Calculated properties

According to r2SCAN ΔSCF on HSE06 geometries, a Hf atom (bonded to 5 O at 2.00 to 2.13 Å and 1 F at 2.35 Å; bonded to the added F; 3.3 Å into the amorphous HfO2 from the interface) at an O vacancy with added F (charge +1; 2.3 Å into the amorphous HfO2 from the interface) in a stack of amorphous HfO2 film on amorphous In2O3 (remark: atoms' shifts narrowly missed their lab check; one small model of the interface; the frozen core made Hf's shifts 21% too large in test molecules) has a ΔE_B(Hf 4f) referenced to the average line position inside the a-HfO2 layer without the defect of -0.02 eV.

According to r2SCAN ΔSCF on r2SCAN+rVV10 geometries, a Cl atom (bonded to La of the surface; accepting 4 H bonds from O; one of 2 alike) of reacted SiH2Cl2 (split into SiH2 (on O) and 2 × Cl (on La)) on hydroxylated hexagonal La2O3(0001) (10.0 OH/nm²) (coverage 0.83 per nm²) (remark: not checked against measurements; one of several forms of this termination; the surface is metastable, as it has a lower form; other products may be lower; a little less sure, as it converged slowly) has a chemical shift ΔE_b of the chlorine 2p3/2 binding energy relative to chlorine bonded to silicon in SiH2Cl2 vapour of -4.63 eV and an electronic relaxation part of the chlorine 2p3/2 XPS shift, referenced to Cl attached to Si in SiH2Cl2 vapour of -1.55 eV.

According to r²SCAN, interstitial Mg (Mg_i) in rhombohedral BaTiO3 in No. 160 (remark: this charge state isn't settled) has a r_min(Mg–O), charge state q = +1 of 1.92 angstrom.

At the ωB97M-V//ωB97X-D3(BJ) level, the metathesis reaction MoO2Br2 + Ga(CH3)3 → MoO2(CH3)Br + Ga(CH3)2Br in the gas phase shows an Eckart transmission coefficient for the highest-energy transition state at 100 °C of 1, an Eckart transmission coefficient for the highest-energy transition state at 200 °C of 1, an Eckart transmission coefficient for the highest-energy transition state at 300 °C of 1 and an Eckart transmission coefficient for the highest-energy transition state at 400 °C of 1.

According to r2SCAN on HSE06 geometries, the Zn–Bi complex (ZnSi–BiSi) in Si-I (charge 0, spin 1/2, about Cs symmetry, nucleus: Si with 4 Si at 2.35 to 2.36 Å, 3.76 Å from the atom with the most spin) (remark: probably depends on the cell's size; the isotropic part lacks core polarization) has a Fermi-contact hyperfine coupling a for silicon-29 of -13.0 MHz and an anisotropic ²⁹Si hyperfine constant b (A∥ = a + 2b) of -4.30 MHz.

At the harmonic transition-state theory on r2SCAN+rVV10//rev-vdW-DF2 level, the reaction Ni(dmap)2* → Ni(CH3N(CH3)CHCH(CH3)O)(dmap)* + H* on Ni/Si-terminated NiSi(111) precovered with 2.6 N(CH3)2 per nm² (1.54 nm² cell, dmap: 1-dimethylamino-2-propoxide) (remark: the same calculation in rev-vdW-DF2 missed its lab check on clean surfaces' barriers; the layer rearranges into a higher form than its reference, and a lower one may exist; may be too fast, as any rise to the separated fragments isn't counted) shows a lg(k_fwd/s⁻¹) at 200 °C of -8.3, a lg(k_fwd/s⁻¹) at 300 °C of -4.6 and a lg(k_fwd/s⁻¹) at 400 °C of -1.9.

According to HSE06, F on O's site next to N on O's site in ZrSiO4 in I41/amd (in its lowest form at each charge) (remark: not checked against measurements) has a change in defect formation energy at -1.5% volumetric strain under hydrostatic deformation, charge state 0 of 68 meV, a change in defect formation energy at +1.5% volumetric strain under hydrostatic deformation, charge state 0 of -69 meV, a change in defect formation energy at -2% biaxial strain in the (001) plane for charge state 0 of 101 meV, a change in defect formation energy at +2% biaxial strain in the (001) plane for charge state 0 of -102 meV, a strain-induced shift in formation energy for the lowest-energy defect orientation, uniaxial stress along [100], -1% strain, q = 0 of -1 meV and a strain-induced shift in formation energy for the lowest-energy defect orientation, uniaxial stress along [100], +1% strain, q = 0 of -50 meV.

According to rev-vdW-DF2, the silylating agent trimethylchlorosilane adsorbed on unpassivated gold (111) (coverage 0.86 per nm², intact) (remark: the same calculation in r2SCAN+rVV10 missed its lab check; the real surface's reconstruction is left out) has an adsorption energy E_ads (negative = exothermic) of -0.46 eV.

According to r²SCAN, Sc replacing Si (ScSi) in sinoite (Si2N2O) (in its lowest form at each charge) (remark: the supercell may bias an open shell's anisotropy; not checked against measurements) has a lowest principal elastic dipole moment at charge 0 (positive sign: defect expands the lattice) of 4.3 eV, a P_2 (q = 0), elastic dipole tensor eigenvalue with P_1 ≤ P_2 ≤ P_3 (positive for expansion) of 13.8 eV and a maximum eigenvalue of the elastic dipole tensor P_ij for q = 0 (positive = expansive) of 17.0 eV.

According to rev-vdW-DF2//r2SCAN+rVV10, the reaction Hf(CF3COO)* + Cl* + CF3COOH(g) → Hf(CF3COO)2* + HCl(g) at a top Hf atom (originally bonded to 4 O and 3 Cl) on chlorinated m-HfO2(-111) with 9.2 Cl/nm² (1.31 nm² cell) (remark: not checked against measurements; includes the strain of a crowded layer; may include a rearrangement of the surface) has a ΔE_rxn for the ligand-uptake step of -0.51 eV.

According to DD-PBE0 on HSE06 geometries, La on Zr's site next to Ta on Hf's site in HfZrO4 in Pc (polar orthorhombic phase, Hf and Zr in alternate (001) planes, charge +1, spin 1/2, about C1 symmetry, nucleus: La with 8 O at 2.29 to 2.88 Å, part of the defect, 2.32 Å from the atom with the most spin) (remark: a lower, rearranged state exists) has a net unpaired spin inside the atomic Voronoi polyhedron of 0.032 electrons.

According to rev-vdW-DF2, an ordered monolayer of the carboxylic acid C12H24O2 (R-COOH → RCOO* + ½ H2, R = undecyl) on pristine Ir(111) (4.49 molecules per nm², 2 per cell) has a count of tail torsion angles in the gauche state of 0 per cell, an average number of bonds to the surface of 2 per molecule and an average distance from the adsorbate's O to the surface Ir atoms it is bonded to of 2.11 angstrom.